Calculated properties

Compound & Space group & System & Theory & Remark & 3D migration barrier of interstitial H (HSE06) [eV] \\
\hline
ordered Ge0.5Si0.5O2 & #15 & ion: H, by: interstitial, directions: 3 & HSE06 (on a learned potential's structures, which DFT didn't relax again where its forces were small, with any size correction from that potential's own relaxations, and in HSE06's lattice) & - & 0.74 \\
Ba2InNbO6 & Fm-3m & ion: H, by: interstitial, directions: 3 & HSE06 (on a learned potential's structures, which DFT didn't relax again where its forces were small, with any size correction from that potential's own relaxations, and in HSE06's lattice) & - & 0.41 \\
corundum-type vanadium trioxide & #167 & ion: H, by: interstitial, directions: 3 & HSE06 (on a learned potential's structures, which DFT didn't relax again where its forces were small, with any size correction from that potential's own relaxations, and in HSE06's lattice) & - & 0.63 \\
Li3VO4 & I-42m & ion: H, by: interstitial, directions: 3 & a search for hops corrected in HSE06 (with a learned potential, which alone relaxed some or all structures) & - & 0.35 \\
ThGeO4 & I41/a & ion: H, by: interstitial, directions: 3 & a search for hops corrected in HSE06 (with a learned potential, which alone relaxed some or all structures) & - & 1.09 \\
Sn7GeO16 & Immm & - & a search for hops corrected in HSE06 (with a learned potential, which alone relaxed some or all structures) & - & 1.3 \\
tavorite-type iron(III) sulfate fluoride & #15 & - & HSE06 (on a learned potential's structures, which DFT didn't relax again where its forces were small, with any size correction from that potential's own relaxations, and in HSE06's lattice) & - & 0.64 \\
GdNaO2 & #141 & ion: H, by: interstitial, directions: 3 & a search for hops corrected in HSE06 (with a learned potential, which alone relaxed some or all structures) & here with no correction for the supercell's size & 0.94 \\